At the r2SCAN+U level, MgV(CO3)2 (R-3) shows a K_0 of 121 GPa.
At the r2SCAN level, Ag6Ga8Zn (R-3) shows a modulus of rigidity of 14.8 GPa, an E-modulus of 41.6 GPa, a Poisson ratio (ν) of 0.41, a density ρ of 7.88 g/cm^3, a K of 72.6 GPa and an elastic anisotropy index Aᵁ of 0.83.